| formula | symmetry | functional | bulk modulus [GPa] |
|---|---|---|---|
| cubic PaFeSb | #216 | r²SCAN | 103 |
| tetragonal Sc2GaGeO2 | #115 | GGA-PBEsol | 100 |
| ZrCoSn | P-62m | r²SCAN | 141 |
| Ti2CN | R-3m | r²SCAN | 281 |
| Cu2TaNb3O11 | P-1 | r2SCAN+U | 169 |
| triclinic Al9O12(NO2)F2 | #1 | r2SCAN+rVV10 | 82 |
| monoclinic Bi13Sb2 | #12 | r2SCAN+rVV10 | 35 |
| monoclinic ordered Sr2.5Ca0.5SnSe2S2 | #8 | r2SCAN+rVV10 | 45 |
| In3AlN4 | I-42m | r2SCAN+rVV10 | 160 |
| monoclinic Sr4Ti5Si4O22 | #12 | r²SCAN | 141 |
| tetragonal ordered Ge0.8Si0.2 | #92 | r²SCAN | 74 |
| NaSbSe2 | C2/c | r²SCAN | 23 |